Task: estimate the r²SCAN result for burnt lime (Fm$\bar{3}$m) (in shear on (111) along [11-2], other stresses relaxed).
Answer: bond distance r_Ca–O (bond with the largest elongation, shear strain 17.5%) 2.525 angstrom